Relaxed structures from a DFT study of these cases:
- H2 adsorbed on a full inhibitor layer of 3-hexyne (bound by hexyne → C6H9* + H*; 2.6 per nm²) on bare C54-TiSi2(001)
- the reaction C6H9* + H2 → hexyne + H* at a full inhibitor layer of 3-hexyne (bound by hexyne → C6H9* + H*; 2.6 per nm²) on bare C54-TiSi2(001)

They can include metastable forms and reference structures, such as a clean host or a free molecule. Learned potentials proposed many of the starting structures, and made any amorphous part.

A slab (C24H42Si64Ti32), relaxed in r2SCAN+rVV10 with the first 48 atoms held:
162
Lattice="12.5473 0 0 -1.763 12.492 0 0 0 27.5" pbc="T T F"
Si 4.962 0.254 6
Ti 2.242 0.781 6
Si 12.07 1.307 6
Si 9.447 1.816 6
Ti 6.727 2.342 6
Si 4.008 2.869 6
Si 1.384 3.377 6
Ti 11.212 3.904 6
Si 8.493 4.43 6
Si 5.869 4.939 6
Ti 3.15 5.465 6
Si 0.43 5.992 6
Si 10.354 6.5 6
Ti 7.634 7.027 6
Si 4.915 7.553 6
Si 2.292 8.062 6
Ti -0.428 8.588 6
Si 9.4 9.115 6
Si 6.776 9.623 6
Ti 4.057 10.15 6
Si 1.338 10.676 6
Si -1.286 11.184 6
Ti 8.542 11.711 6
Si 5.822 12.238 6
Ti 0 0 8.127
Si 9.828 0.527 8.127
Si 7.204 1.035 8.127
Ti 4.485 1.562 8.127
Si 1.765 2.088 8.127
Si 11.689 2.596 8.127
Ti 8.97 3.123 8.127
Si 6.25 3.65 8.127
Si 3.627 4.158 8.127
Ti 0.907 4.684 8.127
Si 10.735 5.211 8.127
Si 8.112 5.719 8.127
Ti 5.392 6.246 8.127
Si 2.673 6.773 8.127
Si 0.049 7.281 8.127
Ti 9.877 7.808 8.127
Si 7.158 8.334 8.127
Si 4.534 8.842 8.127
Ti 1.815 9.369 8.127
Si -0.905 9.896 8.127
Si 9.019 10.404 8.127
Ti 6.299 10.931 8.127
Si 3.58 11.457 8.127
Si 0.956 11.965 8.127
Si 3.516 0.514 10.246
Ti 10.766 1.553 10.235
Si 0.004 3.664 10.246
Si 9.918 4.193 10.247
Si 4.441 5.176 10.244
Si 1.81 5.718 10.234
Si 10.84 8.843 10.247
Ti 0.021 10.92 10.248
Ti 6.259 0.029 10.327
Si 0.89 1.012 10.255
Si 8.01 2.131 10.316
Si 5.395 2.616 10.33
Ti 2.66 3.127 10.274
Ti -0.846 6.244 10.261
Si 8.952 6.784 10.318
Si 6.365 7.228 10.317
Ti 3.615 7.798 10.252
Si 0.937 8.338 10.271
Ti 8.094 9.346 10.292
Si 5.385 9.882 10.274
Si 2.769 10.36 10.306
Si 9.84 11.474 10.29
Si 7.216 11.966 10.292
Ti 7.199 4.688 10.351
Si 2.999 1.674 12.324
Si 10.392 2.973 12.268
Si 3.945 6.339 12.268
Si 11.022 0.297 12.409
Ti 8.426 0.794 12.45
Ti 0.382 2.276 12.35
Si 2.142 4.491 12.408
Si -0.34 4.84 12.364
Ti 1.419 7.049 12.382
Si 11.323 7.682 12.368
Si 8.938 8.131 12.429
Si 0.388 9.585 12.372
Ti 10.408 10.215 12.413
Si 7.759 10.654 12.417
Si 4.926 11.141 12.373
Ti 2.216 11.635 12.439
Si -0.359 12.235 12.359
Si 5.389 1.212 12.5
Si 8.039 3.514 12.476
Ti 4.651 3.799 12.498
Ti 9.636 5.545 12.457
Si 6.313 5.844 12.459
Ti 5.978 8.588 12.455
Si 3.4 9.028 12.474
H 5.643 11.978 13.541
H 6.975 9.864 13.567
H 4.949 0.08 13.663
C 12.32 0.713 13.735
H 3.047 4.037 13.674
C 7.459 2.328 13.763
C 2.075 8.649 13.757
C 6.01 2.326 13.887
C 6.887 6.934 13.891
C 8.305 7.173 13.91
C 1.419 9.962 13.875
C -1.459 11.851 13.862
H 10.439 5.155 14.187
H 9.65 5.014 14.317
H 9.128 1.049 14.356
H 0.06 2.788 14.354
H 1.776 6.558 14.353
H 4.924 6.979 14.654
C 5.889 7.481 14.702
C -0.102 1.762 14.811
C 8.39 1.802 14.82
C 5.253 2.966 14.836
C 1.957 7.586 14.817
C 10.749 10.886 14.787
C 1.702 10.992 14.752
H 4.2 2.702 14.917
H -1.178 9.999 14.889
H 0.973 11.789 14.86
H 10.067 7.511 15.086
H 1.995 1.448 15.239
H 9.1 2.566 15.163
C 8.984 7.459 15.246
H 11.499 1.921 15.343
H 2.914 7.404 15.323
H -0.123 7.915 15.313
H 3.609 10.313 15.459
H 8.963 11.849 15.483
H 8.701 8.451 15.607
H 7.031 0.336 15.652
H 6.84 4.127 15.692
H 6.798 9.17 15.728
C 1.052 1.535 15.785
C 0.835 7.805 15.827
C 2.754 10.892 15.816
C 9.721 11.15 15.849
C 5.801 3.865 15.9
C 6.026 8.416 15.873
C 7.75 1.079 15.998
H 5.227 4.793 15.957
H 5.084 8.946 16.028
H 9.114 5.468 16.146
H 3.11 11.881 16.109
H 9.219 10.233 16.158
H 0.909 0.621 16.36
C 8.678 6.447 16.351
H 1.007 8.705 16.417
H 1.141 2.373 16.478
H 7.606 6.301 16.472
H 0.758 6.954 16.507
H 8.512 0.566 16.589
H 7.231 1.78 16.65
H 2.376 10.401 16.721
H 6.244 7.886 16.809
H 10.162 11.588 16.754
H 5.751 3.401 16.892
H 9.083 6.795 17.305

A slab (C24H42Si64Ti32), relaxed in r2SCAN+rVV10 with the first 48 atoms held:
162
Lattice="12.5473 0 0 -1.763 12.492 0 0 0 27.5" pbc="T T F"
Si 4.962 0.254 6
Ti 2.242 0.781 6
Si 12.07 1.307 6
Si 9.447 1.816 6
Ti 6.727 2.342 6
Si 4.008 2.869 6
Si 1.384 3.377 6
Ti 11.212 3.904 6
Si 8.493 4.43 6
Si 5.869 4.939 6
Ti 3.15 5.465 6
Si 0.43 5.992 6
Si 10.354 6.5 6
Ti 7.634 7.027 6
Si 4.915 7.553 6
Si 2.292 8.062 6
Ti -0.428 8.588 6
Si 9.4 9.115 6
Si 6.776 9.623 6
Ti 4.057 10.15 6
Si 1.338 10.676 6
Si -1.286 11.184 6
Ti 8.542 11.711 6
Si 5.822 12.238 6
Ti 0 0 8.127
Si 9.828 0.527 8.127
Si 7.204 1.035 8.127
Ti 4.485 1.562 8.127
Si 1.765 2.088 8.127
Si 11.689 2.596 8.127
Ti 8.97 3.123 8.127
Si 6.25 3.65 8.127
Si 3.627 4.158 8.127
Ti 0.907 4.684 8.127
Si 10.735 5.211 8.127
Si 8.112 5.719 8.127
Ti 5.392 6.246 8.127
Si 2.673 6.773 8.127
Si 0.049 7.281 8.127
Ti 9.877 7.808 8.127
Si 7.158 8.334 8.127
Si 4.534 8.842 8.127
Ti 1.815 9.369 8.127
Si -0.905 9.896 8.127
Si 9.019 10.404 8.127
Ti 6.299 10.931 8.127
Si 3.58 11.457 8.127
Si 0.956 11.965 8.127
Si 3.516 0.516 10.249
Si 9.914 4.194 10.242
Si 1.815 5.714 10.235
Ti 3.614 7.793 10.247
Si 10.842 8.846 10.238
Ti 0.025 10.92 10.246
Ti 6.261 0.029 10.328
Si 0.886 1.011 10.261
Ti 10.758 1.562 10.262
Si 8.007 2.129 10.312
Si 5.394 2.615 10.33
Ti 2.663 3.124 10.274
Si 0.007 3.664 10.255
Ti 7.198 4.688 10.343
Si 4.436 5.182 10.251
Ti -0.848 6.247 10.255
Si 8.957 6.79 10.309
Si 6.359 7.23 10.313
Si 0.938 8.336 10.273
Ti 8.094 9.34 10.288
Si 5.39 9.878 10.277
Si 2.769 10.356 10.305
Si 9.842 11.474 10.286
Si 7.213 11.954 10.295
Si 2.999 1.678 12.331
Si 10.415 3.052 12.301
Si 3.96 6.357 12.284
Si 11.333 7.691 12.35
Si 11.021 0.267 12.418
Ti 8.423 0.785 12.44
Ti 0.381 2.266 12.359
Si 8.043 3.496 12.443
Si 2.156 4.48 12.409
Si -0.315 4.847 12.369
Ti 9.619 5.566 12.411
Ti 1.416 7.04 12.388
Si 8.943 8.154 12.426
Si 0.402 9.588 12.365
Ti 10.421 10.213 12.402
Si 7.773 10.635 12.418
Si 4.915 11.132 12.372
Ti 2.225 11.63 12.442
Si -0.348 12.228 12.362
Si 5.392 1.211 12.499
Ti 4.658 3.796 12.504
Si 6.322 5.846 12.451
Ti 5.967 8.572 12.451
Si 3.401 9.011 12.47
H 5.653 11.966 13.531
H 6.954 9.858 13.552
H 4.956 0.078 13.664
C 12.304 0.69 13.747
H 3.06 4.035 13.678
C 7.468 2.34 13.758
C 8.393 7.074 13.849
C 2.079 8.631 13.756
C 6.02 2.324 13.884
C 6.959 6.904 13.878
C 1.435 9.949 13.873
C -1.44 11.839 13.864
H 9.128 1.032 14.335
H 0.074 2.763 14.367
H 1.789 6.543 14.355
H 10.412 5.308 14.688
H 5.03 7.073 14.722
C 6.036 7.487 14.739
C -0.128 1.74 14.821
C 8.405 1.801 14.802
C 5.252 2.963 14.829
C 1.968 7.571 14.818
H -1.086 9.977 14.833
C 10.794 10.832 14.756
C 1.734 10.969 14.757
H 4.205 2.68 14.911
H 1.02 11.78 14.872
H 9.133 2.553 15.132
C 9.192 7.076 15.148
H 10.049 7.754 15.059
H 1.948 1.385 15.317
H 11.462 1.926 15.325
H 2.927 7.392 15.321
H -0.114 7.872 15.318
H 8.888 4.955 15.535
C 9.709 5.67 15.461
H 3.615 10.216 15.464
H 8.986 11.706 15.515
H 7.037 0.357 15.655
H 6.808 4.171 15.678
H 7.192 9.035 15.706
C 0.989 1.491 15.832
C 0.847 7.785 15.83
C 2.789 10.839 15.817
C 9.747 10.981 15.818
C 5.783 3.866 15.898
C 6.329 8.396 15.897
C 7.772 1.09 15.991
H 5.174 4.771 15.978
H 8.597 7.424 15.995
H 9.251 10.027 16.012
H 5.473 9.046 16.093
H 3.189 11.815 16.094
H 0.807 0.578 16.399
H 10.276 5.646 16.397
H 1.006 8.694 16.409
H 1.07 2.325 16.53
H 0.786 6.94 16.519
H 8.534 0.566 16.571
H 7.273 1.8 16.649
H 2.393 10.379 16.731
H 6.522 7.835 16.821
H 10.168 11.32 16.774
H 5.768 3.386 16.884
H 7.352 5.484 17.887
H 7.981 5.679 18.23

A slab (C24H40Si64Ti32), relaxed in r2SCAN+rVV10 with the first 48 atoms held:
160
Lattice="12.5473 0 0 -1.763 12.492 0 0 0 27.5" pbc="T T F"
Si 4.962 0.254 6
Ti 2.242 0.781 6
Si 12.07 1.307 6
Si 9.447 1.816 6
Ti 6.727 2.342 6
Si 4.008 2.869 6
Si 1.384 3.377 6
Ti 11.212 3.904 6
Si 8.493 4.43 6
Si 5.869 4.939 6
Ti 3.15 5.465 6
Si 0.43 5.992 6
Si 10.354 6.5 6
Ti 7.634 7.027 6
Si 4.915 7.553 6
Si 2.292 8.062 6
Ti -0.428 8.588 6
Si 9.4 9.115 6
Si 6.776 9.623 6
Ti 4.057 10.15 6
Si 1.338 10.676 6
Si -1.286 11.184 6
Ti 8.542 11.711 6
Si 5.822 12.238 6
Ti 0 0 8.127
Si 9.828 0.527 8.127
Si 7.204 1.035 8.127
Ti 4.485 1.562 8.127
Si 1.765 2.088 8.127
Si 11.689 2.596 8.127
Ti 8.97 3.123 8.127
Si 6.25 3.65 8.127
Si 3.627 4.158 8.127
Ti 0.907 4.684 8.127
Si 10.735 5.211 8.127
Si 8.112 5.719 8.127
Ti 5.392 6.246 8.127
Si 2.673 6.773 8.127
Si 0.049 7.281 8.127
Ti 9.877 7.808 8.127
Si 7.158 8.334 8.127
Si 4.534 8.842 8.127
Ti 1.815 9.369 8.127
Si -0.905 9.896 8.127
Si 9.019 10.404 8.127
Ti 6.299 10.931 8.127
Si 3.58 11.457 8.127
Si 0.956 11.965 8.127
Si 3.516 0.516 10.25
Si 9.914 4.195 10.241
Si 1.815 5.713 10.235
Ti 3.614 7.792 10.248
Si 10.843 8.846 10.238
Ti 0.024 10.92 10.246
Ti 6.261 0.027 10.329
Si 0.885 1.011 10.262
Ti 10.757 1.562 10.264
Si 8.007 2.13 10.312
Si 5.394 2.615 10.33
Ti 2.663 3.124 10.273
Si 0.008 3.664 10.256
Ti 7.197 4.688 10.342
Si 4.436 5.181 10.251
Ti -0.848 6.247 10.255
Si 8.956 6.79 10.308
Si 6.359 7.231 10.313
Si 0.938 8.336 10.273
Ti 8.094 9.341 10.29
Si 5.389 9.875 10.274
Si 2.77 10.356 10.305
Si 9.841 11.474 10.286
Si 7.214 11.956 10.293
Si 3 1.68 12.331
Si 10.417 3.056 12.3
Si 3.959 6.356 12.284
Si 11.02 0.263 12.418
Ti 8.422 0.784 12.441
Ti 0.38 2.266 12.361
Si 8.043 3.498 12.442
Si 2.156 4.478 12.409
Si -0.314 4.848 12.372
Ti 9.62 5.567 12.408
Si 6.322 5.846 12.447
Ti 1.416 7.04 12.388
Si 11.333 7.691 12.35
Si 8.945 8.154 12.424
Si 0.402 9.589 12.365
Ti 10.421 10.214 12.401
Si 7.762 10.638 12.418
Si 4.928 11.133 12.372
Ti 2.226 11.628 12.442
Si -0.347 12.229 12.361
Si 5.394 1.208 12.498
Ti 4.66 3.794 12.504
Ti 5.966 8.575 12.455
Si 3.399 9.014 12.469
H 5.647 11.975 13.539
H 6.964 9.851 13.561
H 4.943 0.082 13.666
C 12.298 0.692 13.75
H 3.062 4.031 13.678
C 7.471 2.346 13.76
C 8.393 7.076 13.848
C 2.077 8.632 13.754
C 6.024 2.318 13.885
C 6.96 6.903 13.875
C 1.438 9.952 13.872
C -1.441 11.842 13.863
H 9.133 1.037 14.332
H 0.075 2.763 14.368
H 1.79 6.545 14.358
H 10.375 5.28 14.721
H 5.029 7.056 14.715
C 6.032 7.476 14.739
C -0.134 1.742 14.823
C 8.413 1.809 14.801
C 5.249 2.949 14.829
C 1.965 7.574 14.819
H -1.08 9.98 14.831
C 10.796 10.832 14.753
C 1.741 10.974 14.753
H 4.203 2.658 14.905
H 1.028 11.785 14.87
H 10.063 7.74 15.046
H 9.144 2.562 15.123
C 9.193 7.081 15.147
H 1.939 1.38 15.327
H 11.456 1.933 15.323
H 2.922 7.4 15.326
H -0.121 7.871 15.311
C 9.681 5.671 15.487
H 3.623 10.22 15.457
H 8.991 11.708 15.518
H 8.845 4.974 15.571
H 7.052 0.367 15.669
H 6.788 4.171 15.691
H 7.167 9.025 15.73
C 0.978 1.489 15.838
C 0.839 7.789 15.827
C 2.796 10.841 15.812
C 9.748 10.976 15.816
C 5.765 3.856 15.902
C 6.319 8.365 15.913
C 7.787 1.103 15.997
H 5.147 4.756 15.977
H 8.606 7.457 15.988
H 9.247 10.023 15.999
H 5.452 8.993 16.132
H 3.196 11.817 16.092
H 0.792 0.577 16.404
H 10.246 5.654 16.424
H 0.994 8.7 16.403
H 1.059 2.323 16.537
H 0.778 6.946 16.518
H 8.553 0.585 16.576
H 7.29 1.817 16.652
H 2.402 10.378 16.725
H 6.531 7.787 16.822
H 10.169 11.305 16.775
H 5.745 3.377 16.887

A slab (C18H32Si64Ti32), relaxed in r2SCAN+rVV10 with the first 48 atoms held:
146
Lattice="12.5473 0 0 -1.763 12.492 0 0 0 27.5" pbc="T T F"
Si 4.962 0.254 6
Ti 2.242 0.781 6
Si 12.07 1.307 6
Si 9.447 1.816 6
Ti 6.727 2.342 6
Si 4.008 2.869 6
Si 1.384 3.377 6
Ti 11.212 3.904 6
Si 8.493 4.43 6
Si 5.869 4.939 6
Ti 3.15 5.465 6
Si 0.43 5.992 6
Si 10.354 6.5 6
Ti 7.634 7.027 6
Si 4.915 7.553 6
Si 2.292 8.062 6
Ti -0.428 8.588 6
Si 9.4 9.115 6
Si 6.776 9.623 6
Ti 4.057 10.15 6
Si 1.338 10.676 6
Si -1.286 11.184 6
Ti 8.542 11.711 6
Si 5.822 12.238 6
Ti 0 0 8.127
Si 9.828 0.527 8.127
Si 7.204 1.035 8.127
Ti 4.485 1.562 8.127
Si 1.765 2.088 8.127
Si 11.689 2.596 8.127
Ti 8.97 3.123 8.127
Si 6.25 3.65 8.127
Si 3.627 4.158 8.127
Ti 0.907 4.684 8.127
Si 10.735 5.211 8.127
Si 8.112 5.719 8.127
Ti 5.392 6.246 8.127
Si 2.673 6.773 8.127
Si 0.049 7.281 8.127
Ti 9.877 7.808 8.127
Si 7.158 8.334 8.127
Si 4.534 8.842 8.127
Ti 1.815 9.369 8.127
Si -0.905 9.896 8.127
Si 9.019 10.404 8.127
Ti 6.299 10.931 8.127
Si 3.58 11.457 8.127
Si 0.956 11.965 8.127
Si 9.909 4.191 10.219
Si 8.972 6.781 10.247
Ti 6.246 0.038 10.322
Si 3.504 0.524 10.259
Si 0.877 1.011 10.275
Ti 10.753 1.576 10.286
Si 8.004 2.101 10.299
Si 5.394 2.622 10.333
Ti 2.663 3.141 10.284
Si 0 3.681 10.272
Ti 7.208 4.669 10.304
Si 4.466 5.181 10.257
Si 1.854 5.721 10.251
Ti -0.854 6.24 10.266
Si 6.358 7.235 10.269
Ti 3.639 7.806 10.313
Si 0.937 8.334 10.295
Si 10.813 8.822 10.261
Ti 8.087 9.364 10.266
Si 5.374 9.896 10.267
Si 2.755 10.363 10.305
Ti 0.008 10.91 10.267
Si 9.838 11.467 10.308
Si 7.209 11.962 10.278
Si 2.984 1.711 12.347
Si 10.408 3.111 12.296
Si 4.143 6.362 12.305
Si 8.689 7.996 12.331
Si 11 0.239 12.417
Ti 8.406 0.757 12.433
Ti 0.366 2.271 12.37
Si 7.998 3.472 12.42
Si 2.178 4.48 12.435
Si -0.317 4.904 12.42
Ti 9.54 5.531 12.371
Si 6.733 6.022 12.4
Ti 1.46 7.05 12.413
Si 11.273 7.612 12.368
Ti 5.975 8.563 12.403
Si 0.36 9.579 12.399
Si 7.7 10.628 12.42
Si 4.881 11.171 12.359
Ti 2.214 11.641 12.445
Si -0.373 12.208 12.386
Si 5.365 1.225 12.491
Ti 4.735 3.818 12.53
Ti 10.344 10.141 12.451
Si 3.475 9.059 12.582
H 5.609 11.974 13.541
H 6.919 9.809 13.589
H 4.965 0.067 13.667
C 12.283 0.679 13.742
C 7.468 2.291 13.745
H 3.104 4.027 13.676
H 4.643 8.59 13.717
C 2.046 8.662 13.752
C 6.029 2.326 13.891
C 1.367 9.969 13.9
C -1.469 11.823 13.875
H 9.16 1.044 14.328
H 0.049 2.753 14.371
H 1.889 6.559 14.358
C 10.708 10.818 14.748
C -0.168 1.731 14.817
C 8.42 1.792 14.796
C 2.014 7.597 14.818
H -1.199 9.94 14.832
C 1.685 10.983 14.778
H 4.231 2.705 14.94
C 5.285 2.961 14.855
H 0.984 11.805 14.889
H 9.123 2.57 15.12
H 11.413 1.918 15.3
H 2.996 7.476 15.295
H 1.896 1.382 15.361
H -0.073 7.795 15.358
H 3.556 10.201 15.504
H 8.939 11.774 15.495
H 7.088 0.318 15.657
H 6.876 4.132 15.7
C 2.743 10.853 15.835
C 9.642 10.99 15.79
C 0.924 1.476 15.852
C 5.842 3.857 15.918
C 0.901 7.749 15.85
H 9.077 10.066 15.931
C 7.803 1.073 15.989
H 5.255 4.776 15.99
H 3.164 11.827 16.086
H 0.733 0.555 16.404
H 1.031 8.661 16.432
H 0.893 6.899 16.535
H 8.577 0.573 16.575
H 7.284 1.774 16.64
H 0.981 2.302 16.563
H 2.335 10.429 16.76
H 10.058 11.267 16.767
H 5.81 3.387 16.908
